Calculations on MoEuRa2O6 (Fm-3m) with r²SCAN yield a Eu-projected spin moment magnitude from a calculation with spin-orbit coupling of 6.29 μ_B, a Mo-projected spin moment magnitude from a calculation with spin-orbit coupling of 0.27 μ_B and a net μ_spin (SOC) of 6.97 μB per formula unit.